Formula, Symmetry, Case, Theory, Remark, Result
In2GaAs3, I-4m2, "(100) surface, 6.3 Å film", PBEsol, -, electron affinity (EA) 4.67 eV
ZrMoIr2Si2(010) surface, Pmc21, 14.5 Å film, r2SCAN+rVV10, -, calculated band gap 0.00 eV
InTe, P63/mmc, "neutral In vacancy, 32-atom cell, Te-rich", LDA, doubtful: it includes the strain energy of another functional's geometry, E_f 1.48 eV
ordered AlP0.5As0.5(11-20) surface, R3m, 5.9 Å film, PBEsol, -, electron affinity (EA) 5.20 eV
copper, Fm-3m, "Zn on a lattice site (ZnCu), 1 in 27", PBE, -, energy of substitution -0.16 eV
Ti3CN2, I4/mmm, -, PBE, -, calculated band gap 0.00 eV
ordered Mg0.75Cd0.25F2, P2/m, -, r2SCAN, -, lattice constant a 4.710 Å; cell length b 3.122 Å; c 9.656 Å; theoretical density 3.945 g/cm³; avg. NN distance rNN 1.993 Å; mean interatomic distance between cadmium and its 6 nearest neighbouring atoms 2.217 Å
ZrTiS2Se2, Pm, -, PBE+D3(BJ), -, atomic volume 21.1 Å³/atom